Calculated properties

PBEsol gives Fe4PdPt3 in C222 a bulk modulus K of 224 GPa.